DFT results

crystal & space group & case & theory & result \\
\hline
RhCu2In & P4/mmm & Co substituting for Rh, 1 in 8 & r²SCAN & lattice parameter a 3.780 Å; cell length c 3.939 Å; doped-site bond distance d_avg, averaged over the 12 nearest neighbours 2.677 Å; change in average atomic volume -0.817 % \\
Mg3CdSn2O8 & C2/m & silicon substitutional on tin, 1 out of 4 & r²SCAN & lattice parameter a 10.50 Å; lattice parameter b 6.148 Å; cell length c 6.111 Å; doped-site bond distance d_avg, averaged over the 6 nearest neighbours 1.863 Å; change in average atomic volume -4.005 % \\